We ran LAK on r²SCAN geometries on InGaZnO4 (R3m) with Hf on 25% of the Zn sites (3.1×10²¹ cm⁻³) (crystal with Ga and Zn in separate layers, periodic array of neutral dopants, at the undoped r2SCAN lattice, no spin-orbit coupling) (remark: not checked against measurements; the valence band edge is ill-defined) and found that its shift on doping of the fourth-lowest level into which the valence band edge splits is -0.527 eV and its spectral weight of the fourth-lowest level into which the valence band edge splits is 31 %.
We ran TASK on r²SCAN geometries on N-doped 4H-SiC (P6₃mc, 3.0×10²¹ cm⁻³, 6.25% of Si sites substituted) (charge-neutral periodic doping, quasicubic site bonded to 4 carbon atoms, cell fixed to the undoped r2SCAN lattice, dopant site symmetry m, no spin-orbit interaction) (remark: not checked against measurements; another form is close in energy, and other methods may prefer it; the valence band edge is ill-defined) and found that its shift on doping of the fourth-lowest level into which the valence band edge splits (minority spin) is 1.457 eV and its spectral weight of the fourth-lowest level into which the valence band edge splits (minority spin) is 17 %.
When cubic In₂O₃ (Ia-3) doped with 1.9×10²¹ cm⁻³ Si (6.25% of the In sites) (periodically repeated neutral dopants, site with 6 O neighbors and point symmetry -3, r2SCAN lattice constants of the pristine host, no SOC) is calculated with HSE06 on r²SCAN geometries (remark: not checked against measurements; another form is close in energy, and other methods may prefer it), the shift on doping of the fourth-lowest level into which the valence band edge splits is 0.103 eV and the spectral weight of the fourth-lowest level into which the valence band edge splits is 26 %.